Calculated properties

- monoclinic Ag2InAlO4 [#15]: r²SCAN cell volume per atom 12.7 Å3/atom
- tetragonal Co5Zn4 [#139]: r²SCAN cell volume per atom 11.8 Å3/atom
- tetragonal LiCuIn2Te4 [#82]: r2SCAN+rVV10 cell volume per atom 31.1 Å3/atom
- ScTi2Mn [P63/mmc]: r²SCAN cell volume per atom 18.5 Å3/atom
- monoclinic Fe2PdS4 [#14]: r2SCAN+rVV10 cell volume per atom 19.1 Å3/atom
- KNaSe2 [P-421m]: r2SCAN+rVV10 cell volume per atom 33.4 Å3/atom
- triclinic Cu3RuO4 [#2]: r²SCAN cell volume per atom 11.4 Å3/atom
- orthorhombic Ba3La2Sb4 [#62]: r²SCAN cell volume per atom 38.0 Å3/atom
- Bi6Fe4O15 [P1]: r2SCAN+U cell volume per atom 14.6 Å3/atom
- orthorhombic NiHfS3 [#63]: r2SCAN+rVV10 cell volume per atom 19.5 Å3/atom
- triclinic Mn2MoO6 [#2]: r2SCAN+U cell volume per atom 11.8 Å3/atom
- monoclinic Cs2ErInBr4Cl2 [#14]: r2SCAN+rVV10 cell volume per atom 37.2 Å3/atom
- tetragonal FeScRuO5 [#139]: r2SCAN+U cell volume per atom 12.6 Å3/atom
- tetragonal TaNbS [#129]: r2SCAN+rVV10 cell volume per atom 16.9 Å3/atom
- orthorhombic Na2AgO2 [#71]: r²SCAN cell volume per atom 14.6 Å3/atom
- tetragonal Co3MnSe4 [#121]: r2SCAN+rVV10 cell volume per atom 21.7 Å3/atom
- Ca3Ag4Si3 [Cm]: r²SCAN cell volume per atom 20.3 Å3/atom
- Sc2GaB2 [P4/mbm]: r²SCAN cell volume per atom 13.3 Å3/atom
- tetragonal Rh3V2O10 [#113]: r2SCAN+rVV10 cell volume per atom 10.1 Å3/atom
- trigonal Mg2V3S5 [#164]: r²SCAN cell volume per atom 16.6 Å3/atom
- GeSi2O6 [C2]: r²SCAN cell volume per atom 12.9 Å3/atom
- cubic Cs2AgAu [#225]: r²SCAN cell volume per atom 41.1 Å3/atom
- YMo2N3 [P2/m]: r²SCAN cell volume per atom 12.9 Å3/atom
- CaMgSe2 [R-3m]: r2SCAN+rVV10 cell volume per atom 22.9 Å3/atom
- TcAu2Tl5 [P-6]: r²SCAN cell volume per atom 26.7 Å3/atom
- orthorhombic AlGe5 [#51], NSP calculation: r²SCAN cell volume per atom 21.9 Å3/atom
- IrPtSnSiSb [P21]: r2SCAN+rVV10 cell volume per atom 19.2 Å3/atom
- orthorhombic MnGa2Si3 [#65]: r²SCAN cell volume per atom 17.9 Å3/atom
- monoclinic Sc2Cr3S12 [#12]: r²SCAN cell volume per atom 19.8 Å3/atom
- monoclinic Mg2Fe2Se5 [#13]: r2SCAN+rVV10 cell volume per atom 22.3 Å3/atom
- monoclinic Ba2CuCoN2 [#11]: r²SCAN cell volume per atom 21.0 Å3/atom
- orthorhombic CdGaSbSe [#31]: r2SCAN+rVV10 cell volume per atom 28.4 Å3/atom